Calculated properties

formula; case; method; remark; result
α-Al2O3; vacancy-Si pair (VO–SiAl), charge 0, spin 1/2, about C1 symmetry, nucleus: O with 1 Si at 1.78 Å and 3 Al at 1.86 to 2.03 Å, 1.78 Å from the atom with the most spin; r2SCAN on HSE06 geometries; "this charge is never the stable one; in a test radical the isotropic part was over 25% off the all-electron value"; "a_iso(¹⁷O) -38.1 MHz; ¹⁷O dipolar hyperfine coupling T (A∥ = a_iso + 2T) -4.17 MHz"
hydrolytic Si–N scission by liquid H2O in a Si(NH2)2(OH)-NHSiH3 cluster representing silicon nitride; in neat water with 3 additional explicit waters, associative route; PBE0-D3(BJ)/SMD//B3LYP-D4; this method missed its lab check; "free energy of the adduct INT4 relative to the isolated reactants at 25 °C 12.5 kJ mol⁻¹; ΔG(TS5, Si-N breaking) at 25 °C relative to separated reactants 18.5 kJ mol⁻¹; Gibbs free energy of the product complex relative to the separated reactants at 25 °C -40.9 kJ mol⁻¹"